SrTcO3 (space group C2/m), (100) surface, 12.2 Å film | HISS | theoretical band-gap energy 2.22 eV
In6Ag4Au5 (space group Cm, monoclinic), zinc-for-silver substitution (site 3 of 4), 1 of 12 replaced | HSE06 | density of electronic states g(E) within roughly 0.4 eV on either side of the Fermi level 0.305 states/eV per atom
PdAl2 (space group Fm-3m), Ti substituting for Al, 1 in 32 | r2SCAN+D3(BJ) (remark: doubtful) | density of electronic states g(E) within roughly 0.4 eV on either side of the Fermi level 0.368 states/eV per atom
D019 Ir3Mo, yttrium-for-iridium substitution, 1 of 18 replaced | LDA (remark: doubtful: it includes the strain energy of another functional's geometry) | substitutional energy 1.63 eV
Ti2Ca2BaH14 (space group I4/mmm, tetragonal), neutral hydrogen vacancy (4-fold site), supercell size: 38 atoms | AM05 | net spin magnetic moment per cell 0.999 μ_B | highest spin magnetic moment among all atomic sites 0.333 μ_B
CrNb4N5 (space group I4/m, tetragonal), (001)-oriented surface, 8.6 Å thick film | optPBE-vdW | work function 3.37 eV
CrMoBa2O6 (space group Fm-3m, cubic), niobium-for-molybdenum substitution, 1 of 4 replaced | HSE06 (remark: doubtful) | net spin magnetic moment per cell 9 μ_B | highest spin magnetic moment among all atomic sites 2.807 μ_B
KNa2CrO4 (space group I-42m), (100) surface, 11.5 Å film | HISS | IP 6.52 eV
HfTi3Ta4Cr4 (space group P2/m) | PBEsol | compression modulus 191 GPa
BeSr3N2O (space group P4/mmm, tetragonal), magnesium-for-beryllium substitution, 1 of 4 replaced | MS1 | substitutional energy 2.38 eV
HfBr2I2 (space group P-1, triclinic), tellurium-for-iodine substitution, 1 of 12 replaced | r2SCAN+D3(BJ)-ATM | net spin magnetic moment per cell 1 μ_B | highest spin magnetic moment among all atomic sites 0.537 μ_B
Ca2Zn3Ga4Al (space group P-4m2) | vdW-DF3-opt2 (remark: doubtful) | density of electronic states g(E) within roughly 0.4 eV on either side of the Fermi level 0.306 states/eV per atom
Bi2YInO6 (space group Pc) | MACE-MPA-0 (machine-learned potential) | transverse sound velocity vt of the polycrystalline aggregate 2.242 km s⁻¹ | Debye temperature from elastic wave velocities 300.3 K
InZnSr4 (space group P4/mmm, tetragonal) | HSE06 | density of electronic states g(E) within roughly 0.4 eV on either side of the Fermi level 0.666 states/eV per atom
Ni2La3Ge2 (space group Immm, orthorhombic), (100)-oriented surface, 4.3 Å thick film | PET-OMat-S (machine-learned potential) | E_surf 0.94 J/m2
PtMgBaGe2 (space group I-4m2, tetragonal), (100)-oriented surface, 4.4 Å thick film | r2SCAN+SOC (remark: doubtful) | density of electronic states g(E) within roughly 0.2 eV on either side of the Fermi level 0.486 states/eV per atom